First-principles data

[r²SCAN+rVV10 with dielectric-dependent hybrid r²SCAN band edges] AlAs(110)/InGaAs2(112) [zincblende (110)] heterojunction (remark: not checked against measurements): valence offset (film less substrate) = -0.85 eV, conduction offset (film less substrate) = 0.79 eV
[r²SCAN with hybrid band edges] a-Ge0.7Al0.3O1.85 on a 4H-SiC substrate (remark: a learned potential made the glass; this method failed a lab check: barrier for electrons): electron barrier = -0.005 eV
[HSE06 with spin–orbit coupling] interface of In0.0625Ga0.9375As0.75P0.25 with In0.375Ga0.625As0.0625P0.9375, strained to GaAs (110): electron barrier from the first layer into the second = 0.143 eV, hole barrier from the first layer into the second = 0.323 eV, theoretical first layer's gap = 1.415 eV, theoretical second layer's gap = 1.881 eV
[r²SCAN with hybrid band edges] a-Ga0.8Ti0.2O1.6 on a 4H-SiC substrate (remark: a learned potential made the glass; this method failed a lab check: barrier for electrons): electron barrier = -0.398 eV